Calculated properties

BEEF-vdW gives YAgSnPbS4 in #10 a formation energy of -0.94 eV per atom.
rMS-RPBEl gives Ba4Sb3As in #1 (remark: doubtful: it includes the strain energy of another functional's geometry) a formation energy of -1.00 eV per atom.